Simulation summary

## orthorhombic AlCu$_3$Ho$_3$Si$_2$(101) (Pnma)
DFT-r2SCAN results
surface energy: 1.2 J/m2

## Ba2Sr2Hf3Nb4O15 (P21/c), (100) surface, another cut
DFT-r2SCAN results
surface energy: 1.2 J/m2

## tetragonal AlCu$_3$Ni$_2$Pt$_8$Zn$_2$(201) (P4/mmm)
DFT-r2SCAN results
surface energy: 1.9 J/m2

## triclinic Ge$_{12}$O$_{47}$SeSi$_{12}$(011) (P1)
DFT-r2SCAN results
surface energy: 1.0 J/m2

## cubic ClIn(100) (Pm$\bar{3}$m)
r²SCAN+rVV10 results
remark: may be polar
surface energy: 0.8 J/m2

## monoclinic CoNaNi$_2$O$_6$(001) (C2/m), spin-unpolarized
r²SCAN+U+rVV10 results
surface energy: 0.6 J/m2

## Ac2CuGa3 (P6/mmm), (11-21) surface
DFT-r2SCAN results
surface energy: 1.0 J/m2

## K3NaNi4Si4O14 (P312), (0001) surface
r²SCAN+U results
surface energy: 1.2 J/m2

## triclinic O$_{12}$Sc$_4$Zr$_3$(112) (P$\bar{1}$)
DFT-r2SCAN results
surface energy: 1.0 J/m2

## rhombohedral CuPt$_2$Sn$_4$(10$\bar{1}$7) (R$\bar{3}$m)
DFT-r2SCAN results
surface energy: 0.8 J/m2

## hexagonal Cr$_2$MnN$_3$(11$\bar{2}$0) (P6$_3$22)
DFT-r2SCAN results
surface energy: 2.0 J/m2

## orthorhombic NaPd$_3$Si$_2$(010) (Imma)
DFT-r2SCAN results
surface energy: 1.2 J/m2

## monoclinic S$_3$Sb$_4$Se$_3$(001) (P2$_1$/m)
r²SCAN+rVV10 results
surface energy: 0.2 J/m2

## monoclinic CrIn$_{34}$Mg$_4$N$_{40}$Sn(100) (Pm), spin-unpolarized
DFT-r2SCAN results
surface energy: 1.3 J/m2

## Ta19Pt3Zn8 (Cm), (11-1) surface
DFT-r2SCAN results
surface energy: 2.4 J/m2

## 4H-CSi(10$\bar{1}$6)
DFT-r2SCAN results
remark: may be polar
surface energy: 3.5 J/m2
experimental value: CSi (hexagonal, P63mc): mean surface energy = 3 J/m²